DFT results

We ran HSE06 on substitutional Tc on the Al site (Tc$_{\mathrm{Al}}$) in corundum (aluminum(III) oxide) (charge -1, spin 1/2, about C3 symmetry, nucleus: Tc with 6 O at 2.07 to 2.10 Å, part of the defect and with the most spin) (remark: transition-metal guests' couplings missed their lab check; the orbital term is left out, and may be large) and found that its ⁹⁹Tc Fermi-contact hyperfine constant is -334 MHz and its technetium-99 anisotropic hyperfine coupling b (A∥ = a + 2b) is 113 MHz.

When substitutional Tc on the Al site (Tc$_{\mathrm{Al}}$) in AlN (aluminium nitride) (charge +2, spin 1, about C3v symmetry, nucleus: Tc with 4 N at 1.89 to 1.94 Å, part of the defect and with the most spin) is calculated with PBEsol on HSE06 geometries (remark: transition-metal guests' couplings missed their lab check; the orbital term is left out, and may be large), the ⁹⁹Tc Fermi-contact hyperfine constant is -181 MHz and the technetium-99 anisotropic hyperfine coupling b (A∥ = a + 2b) is 24.4 MHz.